Calculated properties

crystal	symmetry	theory	result
beryllium polyphosphate	P21/c	DFT-r2SCAN	one-dimensional r.m.s. amplitude of vibration of beryllium atoms at 298 K 0.087 Å; one-dimensional r.m.s. amplitude of vibration of phosphorus atoms at 298 K 0.078 Å; one-dimensional r.m.s. amplitude of vibration of oxygen atoms at 298 K 0.105 Å
CuPt-type In0.5Ga0.5P	-	DFT-r2SCAN	dω/dP of the highest-frequency phonon 6.4 cm-1/GPa; Grueneisen coefficient of the highest-lying vibrational mode 1.34; γ_min for phonon modes with ω ≥ 50 cm-1 -1.3; B 75 GPa